Simulation summary

AMSET (on r²SCAN's bands) gives ruarsite (RuAsS) an electron mobility in the photodiode of 58.1 cm²/Vs and a mobility μ_p of holes in the photodiode material of 61.0 cm²/Vs.
AMSET (on HSE06's bands) gives BiSe2 in C2/m, no. 12 an electron mobility in the photodiode of 163.7 cm²/Vs and a mobility μ_p of holes in the photodiode material of 99.8 cm²/Vs.
AMSET (on r²SCAN's bands) predicts that La3Al5O12 in Ia-3d, no. 230 has an electron mobility in the photodiode of 19.9 cm²/Vs and a mobility μ_p of holes in the photodiode material of 7.9 cm²/Vs.
AMSET (on r²SCAN's bands) predicts that osarsite (OsAsS) in P21/c, no. 14 has an electron mobility in the photodiode of 54.3 cm²/Vs and a mobility μ_p of holes in the photodiode material of 52.6 cm²/Vs.
AMSET (on r²SCAN's bands) gives ZnHfN2 in P3m1, no. 156 an electron mobility in the photodiode of 45.7 cm²/Vs and a mobility μ_p of holes in the photodiode material of 111.9 cm²/Vs.
AMSET (on r²SCAN's bands) predicts that CdInSbTe in R3m has an electron mobility in the photodiode of 6697.0 cm²/Vs and a mobility μ_p of holes in the photodiode material of 294.9 cm²/Vs.
AMSET (on r²SCAN's bands) gives CuAlS2 in R-3m, no. 166 an electron mobility in the photodiode of 227.2 cm²/Vs and a mobility μ_p of holes in the photodiode material of 62.6 cm²/Vs.
AMSET (on r²SCAN's bands) gives Li3BiO4 in Pmn21 an electron mobility in the photodiode of 43.2 cm²/Vs and a mobility μ_p of holes in the photodiode material of 4.7 cm²/Vs.
AMSET (on r²SCAN's bands) gives KSb2Se4 in P-1 an electron mobility in the photodiode of 19.1 cm²/Vs and a mobility μ_p of holes in the photodiode material of 12.4 cm²/Vs.
AMSET (on r²SCAN's bands) gives CoAsS in P213 an electron mobility in the photodiode of 39.6 cm²/Vs and a mobility μ_p of holes in the photodiode material of 357.0 cm²/Vs.
AMSET (on r²SCAN's bands) predicts that PbBi2Se4 in R-3m (wavelength: 780, thickness: 2500, diameter: 30, bias: 5, gap: HSE06, bands: semilocal, permittivity: 33.3) (remark: with an input set by hand) has an electron mobility in the photodiode of 491.9 cm²/Vs and a mobility μ_p of holes in the photodiode material of 134.1 cm²/Vs.
AMSET (on r²SCAN's bands) predicts that SrYCuS3 in Pnma, no. 62 (wavelength: 220, thickness: 2000, diameter: 50, bias: 3, gap: HSE06, bands: semilocal) has an electron mobility in the photodiode of 25.4 cm²/Vs and a mobility μ_p of holes in the photodiode material of 10.5 cm²/Vs.